Calculated properties

[r²SCAN] Ba₅Pd₂ (C2/c): formation enthalpy = -0.36 eV atom⁻¹
[r²SCAN] In₅NbRh₆ (Cmmm): reflectivity (450 nm) = 55 %, reflectivity (550 nm) = 56 %, reflectivity (633 nm) = 55 %, reflectivity (650 nm) = 54 %
[r2SCAN+U shifted to the HSE06 gap] Cl₄TlU (C2/c): refractive index at 589 nm for light polarized along c = 1.01, index of refraction for 589 nm light polarized perpendicular to the bc-plane = 1.99, b-axis refractive index at 589 nm = 2.01
[r²SCAN] CCuNa₃O₇P (P2₁/m): electron effective mass along the b axis = 9.4 m₀, electron effective mass along c = 16 m₀
[r²SCAN] HfNbC2 (R-3m): ε′(633 nm) = 2.9, imaginary part of the dielectric function at 633 nm = 6.3
[r²SCAN] ScSn₂Zn₂ (Cmcm): C44 = 37.7 GPa, C55 = 47.5 GPa, C66 = 37.1 GPa
[r²SCAN] Ir₂O₇Pb₂ (Fd-3m): electron band mass = 2.60 m₀
[HSE] Ac₆O₁₂U (R-3): calculated energy gap = 3.60 eV
[r²SCAN] Au₃BiCa₄ (I4/mmm): CIELAB lightness = 84, a* (CIELAB colour) = -1, yellowness (b*) = 11, chroma C* = 11
[r²SCAN] ZrIrIn (Pnma): calculated energy gap = 0.00 eV
[r²SCAN] YMgAgCd (F-43m): mean Bader atomic volume of yttrium = 16.7 Å3, mean Bader atomic volume of magnesium = 7.4 Å3, mean Bader atomic volume of silver = 31.4 Å3, mean Bader atomic volume of cadmium = 32.3 Å3
[r²SCAN] Ca5Ag (Pnma): main component V_zz of the EFG tensor at Ag = -4.35 ×10²¹ V/m², η_Q(Ag) = 0.89
[r²SCAN] Ca₃NSn (Pm-3m): interband contribution to ε_2 at 3 eV = 4.9, interband contribution to ε_2 at 5 eV = 5.4
[r²SCAN] N₂SSnZr₄ (P-6m2): ε′(633 nm) = -1.3, imaginary part of the dielectric function at 633 nm = 18
[r²SCAN] PbMgSi2O6 (C2/c): Si–O nearest-neighbor distance = 1.60 Å, Mg–O nearest-neighbor distance = 2.08 Å, Pb–O nearest-neighbor distance = 2.42 Å
[r²SCAN] BaCuMgF7 (P21/c): mean atomic volume = 12.7 Å3/atom
[r²SCAN] Au₂Ba₈In₃ (Cmmm): first-neighbor distance r(In–In) = 3.06 Å, Ba–Au nearest-neighbor distance = 3.35 Å, Ba–In nearest-neighbor distance = 3.49 Å
[r²SCAN] PtSb2 (Pnnm): ε′(633 nm) = 20, imaginary part of the dielectric function at 633 nm = 27
[r2SCAN+U+rVV10 shifted to the HSE06 gap] BaBr₈MnPb₂ (P2/m): principal index of refraction at λ = 589 nm with vibration direction 35° from c = 2.08, real part of the refractive index at 589 nm with the electric field 35° off the a axis = 2.12, b-axis refractive index at 589 nm = 2.13
[r²SCAN] Cr₄MgS₈ (F-43m): mean Bader atomic volume of magnesium = 6.1 Å3, mean Bader atomic volume of chromium = 9.5 Å3, mean Bader atomic volume of sulfur = 25.0 Å3
[r²SCAN] CoZn₃Zr₂ (R-3m): plasma frequency = 3.82 eV, square root of the mean-square Fermi velocity = 4.52 ×10⁵ m/s, resistivity–mean free path product (ρλ) = 16.2 ×10⁻¹⁶ Ω m², ħω_p,min = 3.58 eV, maximum plasma frequency = 4.27 eV, product of bulk resistivity and mean free path (ρ_0λ) along the optimal axis = 13.2 ×10⁻¹⁶ Ω m²
[r2SCAN+rVV10] RbMgHgBr5 (C2/c): mean atoms-in-molecules (AIM) charge on Rb = 0.86 e, mean atoms-in-molecules (AIM) charge on Mg = 1.72 e, mean atoms-in-molecules (AIM) charge on Hg = 0.71 e, mean atoms-in-molecules (AIM) charge on Br = -0.66 e
[r²SCAN] C14 Co₂Ta (P6₃/mmc): mean Bader atomic volume of tantalum = 14.5 Å3, mean Bader atomic volume of cobalt = 12.0 Å3
[r²SCAN] AuBa₂PtZn (P2₁/m): main component V_zz of the EFG tensor at Zn = -4.52 ×10²¹ V/m², η_Q(Zn) = 0.96, abs(C_Q) for Zn = 13.3 MHz, highest zero-field quadrupole resonance frequency of the Zn nuclei = 3.55 MHz